DFT results

Calculations on a surface Si atom (bonded to 3 Co and 3 Si, and to Si of the adsorbate; level with the adsorbate-free surface's top heavy atom) beside intact adsorbed SiI4 on clean CoSi<sub>2</sub>(111) with the surface stacking sequence Si/Co/Si (adsorbed at a surface density of 0.91 × 10¹⁴ per cm²) with r2SCAN+rVV10 (remark: at best metastable, as a reacted form is lower) yield a length of the shortest silicon–cobalt bond of 2.25 Å, a longest Si-Co bond distance of 2.28 Å, a smallest bond length d(Si–Si) of 2.51 Å, a Si-Si bond length (max) of 2.57 Å and a distance from Si to the bonded Si atom of the adsorbate of 2.43 Å.